DFT results

Crystal & Space group & Case & Functional & Result \\
\hline
cadmium indate & Imma, No. 74 & +0.75% equibiaxial strain in (001) & PBEsol & longest distance from Cd to its first shell of neighbours 2.319 Å; strain normal to the (001) plane -1.034 % \\
NaLaZn2Cd2P4 & Pm, No. 6 & +3% axial strain in the [010] direction & PBEsol & longest distance from Cd to its first shell of neighbours 2.629 Å; mean transverse strain -0.811 % \\
CdTe5 & Pmna & +1% uniaxial strain along [010] & PBE+D3(BJ) & longest distance from Cd to its first shell of neighbours 3.089 Å; mean transverse strain -0.329 % \\
CdMnTe2 (cadmium manganese telluride) & Cm, No. 8 & -0.75% axial strain in the [010] direction & PBEsol & longest distance from Cd to its first shell of neighbours 2.800 Å; mean transverse strain 0.277 % \\
Cd2Al3GaS8 (cadmium aluminum gallium sulfide) & C2, No. 5 & +3% equibiaxial strain in (010) & r²SCAN & longest distance from Cd to its first shell of neighbours 2.578 Å; strain normal to the (010) plane -3.903 % \\
Mg6CdZnO8 & P2/m & +0.5% biaxial strain in the (010) plane & r²SCAN & longest distance from Cd to its first shell of neighbours 2.284 Å; strain normal to the (010) plane -0.268 % \\
ordered Cd0.8Hg0.2Te & Imm2, No. 44 & +1.5% axial strain in the [100] direction & r²SCAN & longest distance from Cd to its first shell of neighbours 2.849 Å; mean transverse strain -0.509 % \\
Au3Cd2 & C2/m & +1% uniaxial strain along [010] & PBEsol & longest distance from Cd to its first shell of neighbours 3.031 Å; mean transverse strain -0.451 % \\
Cd2HgS3 (cadmium mercury sulfide) & Imm2, No. 44 & -1.5% equibiaxial strain in (001) & PBEsol & longest distance from Cd to its first shell of neighbours 2.517 Å; strain normal to the (001) plane 2.216 % \\
BeCd2ZnSe4 (beryllium cadmium zinc selenide) & Pm, No. 6 & +1.5% equibiaxial strain in (100) & PBE & longest distance from Cd to its first shell of neighbours 2.657 Å; strain normal to the (100) plane -0.892 % \\
Pt3Cd3In2 intermetallic & Pmm2, No. 25 & -1.5% axial strain in the [010] direction & PBE & longest distance from Cd to its first shell of neighbours 3.171 Å; mean transverse strain 0.584 % \\
Sn5CdO6 (tin cadmium oxide) & Pmm2, No. 25 & -1% equibiaxial strain in (001) & PBE+D3(BJ) & longest distance from Cd to its first shell of neighbours 2.365 Å; strain normal to the (001) plane 0.482 % \\
MgCdZn2S4 (magnesium cadmium zinc sulfide) & Amm2, No. 38 & +2.4% equibiaxial strain in (010) & r²SCAN & longest distance from Cd to its first shell of neighbours 2.542 Å; strain normal to the (010) plane -1.859 % \\
Cd3S2Se & Cm & -2.25% biaxial strain in the (100) plane & PBEsol & longest distance from Cd to its first shell of neighbours 2.618 Å; strain normal to the (100) plane 2.759 % \\
CaCdAsI & Pmm2 & - & PBEsol & longest distance from Cd to its first shell of neighbours 2.541 Å \\
MgCdZn2O4 (magnesium cadmium zinc oxide) & Amm2, No. 38 & -0.75% axial strain in the [010] direction & PBE & longest distance from Cd to its first shell of neighbours 2.253 Å; mean transverse strain 0.214 % \\